Simulation summary

| Compound | Symmetry | Method | Result |
|---|---|---|---|
| stoiberite (Cu₅V₂O₁₀) | - | DFT-r2SCAN | elastic constant C11 211 GPa; elastic constant C12 41.9 GPa; elastic constant C13 34.9 GPa; elastic constant C22 76.3 GPa; elastic constant C23 34.9 GPa; elastic constant C33 78.4 GPa |
| TlMn₂OsO₈ | Cmmm, orthorhombic | r2SCAN+U | nearest-neighbour bond length d(Os–O) 1.89 Å; nearest-neighbour bond length d(Mn–O) 1.90 Å; nearest-neighbour bond length d(Tl–O) 2.09 Å |
| Mg₂Co₂Ga | Immm, orthorhombic | DFT-r2SCAN | Co 3d projected DOS at the Fermi level (states/eV per Co atom) 0.50; Ga 4s projected DOS at the Fermi level (states/eV per Ga atom) 0.056; Ga 4p projected DOS at the Fermi level (states/eV per Ga atom) 0.38 |
| Rb2PdVS4 | Fddd | r2SCAN+rVV10 | Rb 4p orbital occupancy per atom 6.0; E_F-referenced center of mass of the occupied Rb 4p partial DOS -11.01 eV; Pd 4d orbital occupancy per atom 8.9; E_F-referenced center of mass of the occupied Pd 4d partial DOS -2.97 eV; V 3d orbital occupancy per atom 3.8; E_F-referenced center of mass of the occupied V 3d partial DOS -2.85 eV |
| KTaSe3 | P63mc | r2SCAN+rVV10 | Ta NQCC (absolute value) 719 MHz; maximum tantalum nuclear quadrupole resonance (NQR) frequency 154 MHz; electric field gradient V_zz at Se 13.0 ×10²¹ V/m²; (V_xx − V_yy)/V_zz at the Se site 0.57 |
| Sc₆Rh₂O | P2₁/c, monoclinic | DFT-r2SCAN | ρλ along the worst axis 49.9 ×10⁻¹⁶ Ω m²; degree of spin polarization of the current 1 % |
| Fe2Ni7 | P-62m | DFT-r2SCAN | Fe 3d projected DOS at the Fermi level (states/eV per Fe atom) 0.38; Ni 3d projected DOS at the Fermi level (states/eV per Ni atom) 0.80 |
| VWCo6 | P-6m2 | DFT-r2SCAN | V 3d orbital occupancy per atom 3.9; E_F-referenced center of mass of the occupied V 3d partial DOS -2.52 eV; W 5d orbital occupancy per atom 5.1; E_F-referenced center of mass of the occupied W 5d partial DOS -3.71 eV; Co 3d orbital occupancy per atom 7.9; E_F-referenced center of mass of the occupied Co 3d partial DOS -2.24 eV |